adsorbate-free Rh (111) facet, surface Rh atom (bonded to 9 Rh, and to Cl and Nb of the adsorbate; 0.2 Å above the adsorbate-free surface's top heavy atom; one of 2 alike) beside intact adsorbed NbCl5, coverage 1.01 per nm² by PBEsol ΔSCF on r2SCAN+rVV10 geometries (remark: its lab check passed, but had no case like this; at best metastable, as a reacted form is lower) → core-level Rh 3d5/2 binding energy (from the Fermi level, calibrated to one measured line) 307.01 eV, core-level Rh 3d5/2 binding-energy shift (relative to the substrate's own line) -0.21 eV